Calculated properties

Calculations on one In atom on free-standing monolayer 1T-PtSe2 with one Pt vacancy with rev-vdW-DF2 on r2SCAN+rVV10 geometries (remark: the same calculation in r2SCAN+rVV10 missed its lab check; may not be converged) yield an E_TS (through-sheet penetration, free atom = 0) of -1.26 eV and a transition-state energy of through-layer migration, adatom on the pristine layer as reference of 0.40 eV.

With r2SCAN+rVV10, we obtain for isolated Y atom on a suspended pristine 1T-PtSe2 monolayer (remark: this method missed its lab check; may not be converged) an E_TS (through-sheet penetration, free atom = 0) of -3.72 eV and an energy relative to bulk Y at the transition state for passing through of 0.61 eV.

With rev-vdW-DF2 on r2SCAN+rVV10 geometries, we obtain for Ta/1H-MoS2 free-standing monolayer with a four-S vacancy cluster made of two adjacent empty columns (one Ta atom) (remark: the same calculation in r2SCAN+rVV10 missed its lab check) an E_TS (through-sheet penetration, free atom = 0) of -5.46 eV and a transition-state energy of through-layer migration, adatom on the pristine layer as reference of -2.29 eV.

Calculations on a single nitrogen atom on an unsupported h-BN monolayer missing one boron atom with HSE06-D3(BJ) on r2SCAN+rVV10 geometries (remark: r2SCAN+rVV10 missed the one such barrier measured; changing places with one of the sheet's atoms may be far easier; partly strain, at r2SCAN+rVV10's lattice constant) yield a relative energy ΔE at the permeation TS (vs. free atom) of -8.02 eV, an energy relative to ½ N2 (at the transition state for passing through) of -3.15 eV and an energy relative to an adatom on the pristine sheet (at the transition state for passing through) of -7.82 eV.